Simulation summary

| Crystal | Symmetry | Case | observed | Functional | Remark | Formation energy [eV/atom] |
|---|---|---|---|---|---|---|
| Sc3Pt2 | P-3m1 | - | - | DFT (PBEsol) | - | -1.0 |
| ordered Y2AgIn0.5Ga0.5 | R-3m, rhombohedral | - | - | PET-OMAD-S (machine-learned potential) | - | -0.5 |
| Mo4C3 | R3m, rhombohedral | - | - | r2SCAN+SOC | doubtful: it includes the strain energy of another functional's geometry | 0.0 |
| LiCrBr4 | P2/m | - | - | HSE06 hybrid DFT | doubtful: it includes the strain energy of another functional's geometry | -1.3 |
| Au3In2Bi2 | C2/m, monoclinic | - | - | DFT (PBEsol) | - | -0.1 |
| Ti2TaMn | P4/mmm, tetragonal | - | - | rev-vdW-DF2 | doubtful: it includes the strain energy of another functional's geometry | -0.1 |
| ordered Hf0.5Ti0.5Rh3In2 | Amm2, orthorhombic | - | - | MACE-MPA-0 (machine-learned potential) | - | -0.6 |
| tetragonal rutile VO2 | - | - | formation enthalpy -713 kJ/mol, or -2.46 eV/atom (tetragonal) | DFT (PBEsol) | - | -2.4 |
| CoNiInSb | P21, monoclinic | - | - | r2SCAN+rVV10 | - | 0.1 |
| Pd2Au2Ag3 | C2/m | - | - | r2SCAN meta-GGA | - | -0.1 |
| ordered V2Ge0.5Si0.5N | P-6m2, hexagonal | - | - | DFT (PBEsol) | - | -0.9 |
| LaRh2NiGa4 | R-3m, rhombohedral | - | - | DFT (PBEsol) | - | -0.6 |
| TiSi6C7 | Imm2, orthorhombic | - | - | r2SCAN+rVV10 | - | -0.3 |
| TaMoN2 | P-3m1, trigonal | - | - | PET-OMat-S (machine-learned potential) | - | -0.7 |
| Ga5N2P3 | Imm2, orthorhombic | - | - | DFT-LDA | doubtful: it includes the strain energy of another functional's geometry | -0.4 |
| Ti3Ir | Immm | - | - | r2SCAN meta-GGA | - | -0.6 |
| chalcopyrite AgAlSe2 | I-42d, tetragonal | - | - | optB86b-vdW | - | -0.6 |
| ordered ZrI2.5Br0.5 | Amm2, orthorhombic | - | - | DFT-LDA | doubtful: it includes the strain energy of another functional's geometry | -1.4 |
| RbUAuTe3 | Cmcm, orthorhombic | - | - | PET-OMat-S (machine-learned potential) | - | -0.7 |
| ordered Zr1.5Ti0.5CuAu3 | I4mm, tetragonal | - | - | DFT (PBEsol) | - | -0.5 |
| Mg3Y3Au2Ag | P-62m, hexagonal | - | - | MACE-MPA-0 (machine-learned potential) | - | -0.6 |
| La2Sc3 | R-3m, rhombohedral | - | - | PET-OMat-S (machine-learned potential) | - | 0.1 |
| In4Ga2SbP5 | C2/m, monoclinic | - | - | PET-OMat-S (machine-learned potential) | - | 0.0 |
| Li4Nb4S7O | Cm, monoclinic | - | - | DFT (PBEsol) | - | -1.5 |
| ScPt5 | P6/mmm, hexagonal | - | - | r2SCAN meta-GGA | - | -0.5 |
| Nb2Ir2GaBi | I-42d, tetragonal | - | - | DFT-LDA | doubtful: it includes the strain energy of another functional's geometry | -0.4 |
| K2HgGeSe4 | I-42m, tetragonal | - | - | DFT (PBEsol) | - | -0.7 |
| MgZr3 | R-3m | - | - | PET-MAD-S 1.6 (machine-learned potential) | - | 0.1 |
| Ti5V3C2N2 | Cm, monoclinic | - | - | DFT (PBEsol) | - | -1.0 |
| Ca2MgV2O8 | R-3m | - | - | DFT-LDA | doubtful: it includes the strain energy of another functional's geometry | -3.0 |
| PbZnSe2 | P63mc, hexagonal | 2D sheet, number of layers: 1 | - | r2SCAN-L | doubtful: it includes the strain energy of another functional's geometry | -0.5 |
| SrHfB2C2 | P-3m1, trigonal | - | - | PET-MAD-S 1.6 (machine-learned potential) | - | -0.2 |